Calculated properties

| Compound | Symmetry | Case | Theory | Result |
|---|---|---|---|---|
| tetragonal CuAcCl4 | I4_1/a | - | r2SCAN+rVV10 | net spin moment 0.00 μ_B/atom |
| tetragonal MnB2O4 | I-4 | - | PET-OMat, quasi-harmonic to first order, on a structure that the potential relaxed and DFT didn't | average linear thermal expansion coefficient at 300 K (machine-learning potential) 6.1 ppm/K; MLIP-predicted mean CLTE, 300 K to 1000 K 8.5 ppm/K; average Grüneisen parameter at 300 K from a machine-learning potential 1.13; thermal pressure coefficient at 300 K from a machine-learning potential 2.96 MPa/K; axial thermal expansivity along a at T = 300 K using a machine-learned force field 3.4 ppm/K; linear thermal expansivity parallel to b at T = 300 K (machine-learned force field) 3.4 ppm/K |
| tetragonal Ga2AgLiTe4 | I-4 | - | DFT (r2SCAN) | average volume per atom 30.3 Å3/atom |
| orthorhombic ZrB | Pnma | - | DFT-PBE | average volume per atom 13.6 Å3/atom |
| monoclinic ScIBr | P2_1/m | - | r2SCAN+rVV10 | net spin moment 0.00 μ_B/atom |
| orthorhombic IrFeMn6Ge | Pmn2_1 | - | DFT (r2SCAN) | E_f -0.18 eV per atom |
| NbCo3B2 | R-3m | - | DFT-PBE | average volume per atom 9.8 Å3/atom |
| cubic Mn2SiO4 | Fd-3m | double counting: following, kelvin: 600 | PBEsol+DMFT at 600 K, paramagnetic | DMFT band gap in the paramagnetic phase 4.5 eV; largest long-lived local moment of the paramagnet along a single axis from dynamical mean-field theory 4.8 μ_B; largest instantaneous local magnetic moment along one axis from DMFT 4.86 μ_B |
| tetragonal FeY | I4_1/amd | - | DFT (r2SCAN) | average volume per atom 22.1 Å3/atom |
| trigonal TiBiSbO6 | P312 | - | r2SCAN+rVV10 | average volume per atom 12.9 Å3/atom |
| PdBrCl | P21 | - | r2SCAN+rVV10 | E_f -0.55 eV per atom |
| monoclinic CrNaPO4 | C2/c | bands: r2scan | constrained RPA (on r2SCAN's bands without spin) | U_cRPA (frontier d bands) 5.9 eV; JH (cRPA, frontier d bands) 0.48 eV; U/W (cRPA, frontier d bands) 2.73; ion-to-ion electron-transfer cost over the orbitals' spread due to hopping 9.67 |